TiSrBaSe4 (P21/m) was studied in HSE06, where its ΔEf equals -1.86 eV atom⁻¹.